First-principles data

DFT-HSE06 run on near-interface O interstitial in the o-Hf₀.₅Zr₀.₅O₂(100)/a-SiO₂ stack, 3.0 Å into the orthorhombic Hf0.5Zr0.5O2 from interface 2, bonded to 1 Hf + 2 Zr at charge +1, bonded to 1 Hf + 2 Zr at charge -2 (remark: one site in one model; a metastable level; the defect moves or rebonds away from this site; its depth differs with its charge; this method missed its lab check; includes rebonding) finished: vertical level for charge -1 → 0 above the VBM of orthorhombic Hf₀.₅Zr₀.₅O₂ = 0.07 eV, lattice relaxation energy following the vertical -1 → 0 transition = 2.99 eV, total mass-weighted displacement, 0/-1 = 18.9 amu^½ Å
DFT-HSE06 run on near-interface H interstitial in the o-Hf₀.₅Zr₀.₅O₂(100)/a-Al₂O₃ stack, within amorphous Al₂O₃, 5.4 Å off interface 2, attached to 1 O in charge state q = +1, to 2 Al in charge state q = -1 (remark: one site in one model; one charge is only metastable; this method missed its lab check; includes rebonding) finished: vertical level for charge 0 → +1 above the VBM of orthorhombic Hf₀.₅Zr₀.₅O₂ = 0.13 eV, lattice relaxation energy following the vertical 0 → +1 transition = 5.49 eV, total mass-weighted displacement, +1/0 = 7.1 amu^½ Å